With PET-MAD-S 1.6+D3(BJ) (machine-learned potential), we obtain for TiSnSe₄ [P3m1] (ε_biax = +2% in the (0001) plane) an energy relative to the unstrained cell of 8.155 meV/atom and a mean in-plane stress, positive in tension of 2.553 GPa.
Calculations on zirconium triselenide [P2₁/m] (uniaxially strained by +1.5% along [100]) with rev-vdW-DF2 yield an energy relative to the unstrained cell of 1.319 meV/atom and a uniaxial stress, positive in tension of 1.295 GPa.
Calculations on alpha′-CoFe (ε_biax = -1% in the (001) plane) with MEAM (force field) yield an energy relative to the unstrained cell of 1.036 meV/atom and a mean in-plane stress, positive in tension of -1.377 GPa.
With PBE+D3(BJ), we obtain for Hg₃S₂Te [C2] (ε_biax = +2.4% in the (100) plane) an energy relative to the unstrained cell of 3.894 meV/atom and a mean in-plane stress, positive in tension of 0.921 GPa.
Calculations on ordered HgS₀.₂Se₀.₈ [R3m] (uniaxially strained by -1% along [0001]) with DFT (PBEsol) yield an energy relative to the unstrained cell of 0.539 meV/atom and a uniaxial stress, positive in tension of -0.590 GPa.
With DFT (PBEsol), we obtain for SnSi₆C₇ [R3m] (ε = +3% along [11̄00], all other strain components zero) an energy relative to the unstrained cell of 12.97 meV/atom and a uniaxial stress, positive in tension of 12.31 GPa.
With PET-OMAD-S (machine-learned potential), we obtain for Lu2CoRu5B4 [Cmmm] (+2% biaxial strain in the (010) plane, other dimensions held) an energy relative to the unstrained cell of 14.90 meV/atom and a mean in-plane stress, positive in tension of 9.212 GPa.
With DFT-LDA, we obtain for BaZn₂As₂ [Pnma] (uniaxially strained by -1.5% along [100]) an energy relative to the unstrained cell of 1.230 meV/atom and a uniaxial stress, positive in tension of -1.088 GPa.
Calculations on ordered HgSe₀.₇₅S₀.₂₅ [P4̄3m] (ε_biax = -2.4% in the (001) plane) with PBE+D3(BJ) yield an energy relative to the unstrained cell of 3.448 meV/atom and a mean in-plane stress, positive in tension of -0.825 GPa.
With MACE-MPA-0 (machine-learned potential), we obtain for ordered KCl₀.₅Br₀.₅ [R3̄m] ((0001) plane strained biaxially by +1%, remaining dimensions unchanged) an energy relative to the unstrained cell of 0.845 meV/atom and a mean in-plane stress, positive in tension of 0.378 GPa.
With DFT (PBE), we obtain for chalcopyrite zinc germanium arsenide [I4̄2d] (uniaxially strained by +1.5% along [001]) an energy relative to the unstrained cell of 1.039 meV/atom and a uniaxial stress, positive in tension of 0.961 GPa.
With PET-OMAD-S (machine-learned potential), we obtain for silica [P6₂22] (uniaxially strained by -3% along [11̄00]) an energy relative to the unstrained cell of 4.427 meV/atom and a uniaxial stress, positive in tension of -3.328 GPa.
With DFT-LDA, we obtain for Sn2Sb2Te5 [R3m] (+2% biaxial strain in the (0001) plane, other dimensions held) an energy relative to the unstrained cell of 7.249 meV/atom and a mean in-plane stress, positive in tension of 1.754 GPa.
Calculations on rock-salt potassium fluoride (uniaxially strained by +0.5% along [111]) with CHGNet 0.3.0 (machine-learned potential) yield an energy relative to the unstrained cell of 0.033 meV/atom and a uniaxial stress, positive in tension of 0.112 GPa.
Calculations on LiCaMg2 [P4/mmm] (+3.6% biaxial strain in the (001) plane, other dimensions held) with DFT (PBEsol) (remark: doubtful) yield an energy relative to the unstrained cell of 11.47 meV/atom.
With PET-MAD-S 1.6 (machine-learned potential), we obtain for LiAgTaNbO6 [R3] (+2% uniaxial strain along [1-100]) an energy relative to the unstrained cell of 2.083 meV/atom and a uniaxial stress, positive in tension of 2.810 GPa.